crystal  space group  method  result
BaMnO2  P41212, #92  r²SCAN  volume per atom 16.8 Å3/atom
Cs5CoCl4F4  P4/mmm, #123  r2SCAN+U  density 4.18 g/cm3; signed distance to the hull of all other phases (positive above) 6 meV atom⁻¹